formula, symmetry, system, functional, remark, result
monoclinic hafnium(IV) oxide, "P21/c, No. 14", uniaxially strained by +1.5% along [010], PBE, -, longest center-to-vertex distance in the O coordination polyhedron 2.268 Å; ⟨ε_⊥⟩ -0.583 %
high-temperature V3O5, C2/c, -1% biaxial strain in the (001) plane, PBEsol, -, longest center-to-vertex distance in the O coordination polyhedron 2.095 Å; (001) out-of-plane strain 0.934 %
TiRuO4, "P21/c, No. 14", biaxially strained by +3% in the (010) plane, PBE, -, longest center-to-vertex distance in the O coordination polyhedron 2.125 Å; (010) out-of-plane strain -2.662 %
HfTiZr2O8, "P-42m, No. 111", uniaxially strained by +1.5% along [001], PBE, doubtful, longest center-to-vertex distance in the O coordination polyhedron 2.134 Å
WTiO4, Pmn21, -, PBE, -, longest center-to-vertex distance in the O coordination polyhedron 2.085 Å
Hf2SnSiO8, "P-1, No. 2", -, PBEsol, -, longest center-to-vertex distance in the O coordination polyhedron 2.121 Å
titanium orthosilicate, "P2, No. 3", biaxially strained by -3% in the (100) plane, PBEsol, -, longest center-to-vertex distance in the O coordination polyhedron 1.812 Å; (100) out-of-plane strain -0.225 %
sodium metagermanate, "Cmc21, No. 36", biaxially strained by +1.5% in the (001) plane, PBEsol, -, longest center-to-vertex distance in the O coordination polyhedron 1.836 Å; (001) out-of-plane strain -1.205 %
Sn3ZnO4, "Pmm2, No. 25", -, PBE+D3(BJ), -, longest center-to-vertex distance in the O coordination polyhedron 2.246 Å
LiCo2O4, "P2/m, No. 10", uniaxially strained by -0.75% along [010], PBE, -, longest center-to-vertex distance in the O coordination polyhedron 2.132 Å; ⟨ε_⊥⟩ 0.209 %
Y2TaNbO8, "C2, No. 5", uniaxially strained by -0.75% along [001], PBEsol, -, longest center-to-vertex distance in the O coordination polyhedron 1.940 Å; ⟨ε_⊥⟩ 0.245 %
MgZnSiO4, "Imma, No. 74", uniaxially strained by +2.4% along [001], PBEsol, -, longest center-to-vertex distance in the O coordination polyhedron 1.678 Å; ⟨ε_⊥⟩ -0.697 %
zinc indate, "Pnma, No. 62", at 6 GPa, PBEsol, -, longest center-to-vertex distance in the O coordination polyhedron 2.222 Å; volumetric change -5.024 %
BaCaTi2O6, Pmm2, +4.5% uniaxial strain along [010], r2SCAN, -, longest center-to-vertex distance in the O coordination polyhedron 2.118 Å; ⟨ε_⊥⟩ -1.420 %
PbSnO2, "Cmc21, No. 36", at 1.5 GPa, rVV10, -, longest center-to-vertex distance in the O coordination polyhedron 2.523 Å; volumetric change -3.915 %
brownmillerite barium indium oxide, -, uniaxially strained by -2.25% along [100], PBEsol, -, longest center-to-vertex distance in the O coordination polyhedron 2.171 Å; ⟨ε_⊥⟩ 0.909 %
sinoite (disilicon dinitride oxide), -, uniaxially strained by +1% along [001], PBEsol, -, longest center-to-vertex distance in the O coordination polyhedron 1.633 Å; ⟨ε_⊥⟩ -0.112 %
In3Ag5O4, C2/m, at 3 GPa, PBEsol, -, longest center-to-vertex distance in the O coordination polyhedron 2.202 Å; volumetric change -4.385 %
GaAlO3, Cm, -1% biaxial strain in the (001) plane, PBEsol, -, longest center-to-vertex distance in the O coordination polyhedron 2.067 Å; (001) out-of-plane strain 0.620 %
perovskite yttrium orthoscandate, -, biaxially strained by +3% in the (001) plane, PBE, -, longest center-to-vertex distance in the O coordination polyhedron 2.521 Å; (001) out-of-plane strain -2.330 %
titanium(IV) oxide, "Pnma, No. 62", biaxially strained by +4.5% in the (010) plane, PBEsol, -, longest center-to-vertex distance in the O coordination polyhedron 2.091 Å; (010) out-of-plane strain -3.489 %
ZrTi3O8, C2/m, at 12 GPa, LDA, -, longest center-to-vertex distance in the O coordination polyhedron 2.044 Å; volumetric change -5.142 %
ZnCdSn4O6, Cm, +1.5% biaxial strain in the (010) plane, PBE, -, longest center-to-vertex distance in the O coordination polyhedron 2.345 Å; (010) out-of-plane strain -0.177 %
bayerite (H3AlO3), -, biaxially strained by -3% in the (100) plane, PBE+D3(BJ), -, longest center-to-vertex distance in the O coordination polyhedron 0.992 Å; (100) out-of-plane strain 0.372 %
Li2VCrO4, "C2/m, No. 12", uniaxially strained by -3% along [001], PBE, -, longest center-to-vertex distance in the O coordination polyhedron 2.136 Å; ⟨ε_⊥⟩ 0.601 %
Sr2RuSnO6, "C2/m, No. 12", biaxially strained by -1% in the (100) plane, PBE, -, longest center-to-vertex distance in the O coordination polyhedron 2.095 Å; (100) out-of-plane strain 0.776 %
gallium orthovanadate, "Cmmm, No. 65", at 15 GPa, PBEsol, -, longest center-to-vertex distance in the O coordination polyhedron 1.969 Å; volumetric change -6.208 %
Zr3Nb2O10, "C2/m, No. 12", uniaxially strained by -2.4% along [100], PBEsol, -, longest center-to-vertex distance in the O coordination polyhedron 2.574 Å; ⟨ε_⊥⟩ 0.971 %
BaSrZrTiO6, "Pmm2, No. 25", uniaxially strained by -2.4% along [001], PBEsol, -, longest center-to-vertex distance in the O coordination polyhedron 2.063 Å; ⟨ε_⊥⟩ 0.655 %
NaAgH2O2, "Pma2, No. 28", biaxially strained by -1.2% in the (010) plane, PBEsol, -, longest center-to-vertex distance in the O coordination polyhedron 0.989 Å; (010) out-of-plane strain 1.064 %
Ti2N2O, Cmc21, -1.5% biaxial strain in the (010) plane, PBEsol, -, longest center-to-vertex distance in the O coordination polyhedron 1.804 Å; (010) out-of-plane strain 2.032 %
Sr2HfTiO6, "Amm2, No. 38", biaxially strained by -1.6% in the (001) plane, PBEsol, -, longest center-to-vertex distance in the O coordination polyhedron 2.043 Å; (001) out-of-plane strain 1.301 %